Simulation summary

When the reaction O-[C3H9Si]* + Ir(acac)3 → O-Ir(acac)2* + [C3H9Si]acac (Ir(acac)3 = tris(acetylacetonato)iridium) at a full inhibitor layer of (dimethylamino)trimethylsilane (bound by SiMe3(NMe2) + H* → SiC3H9* + C2H7N; 0.7 per nm²) on methylated amorphous SiO2 with 2.8 Si-CH3/nm² and 1.4 OH/nm² (model of SiOCH) (1.45 nm² cell, gas at 10 Pa) is calculated with transition-state theory on HSE06-D3(BJ)//r²SCAN+rVV10 (remark: not checked against measurements; crowded by its periodic images; from a constrained structure, not a true saddle; one patch of a glass that a learned potential made; the slab may have a lower form; with estimated vibrations), the common logarithm of the forward reaction rate coefficient (per second, from the adsorbed state) at 250 °C is -32.9.